Simulation summary

## In2Ga3P3Se3 (No. 25)
DFT-r2SCAN results
hole conductivity effective mass (directional harmonic mean): 0.563 m0

## silver hafnium selenide Ag2HfSe3 (No. 44)
DFT-PBEsol results
remark: doubtful
hole conductivity effective mass (directional harmonic mean): 0.440 m0

## Rb2TeBr4I2 (No. 12)
DFT-PBEsol results
hole conductivity effective mass (directional harmonic mean): 1.013 m0

## ordered BiTeI0.75Cl0.25 (No. 8)
r2SCAN+D4 results
hole conductivity effective mass (directional harmonic mean): 0.821 m0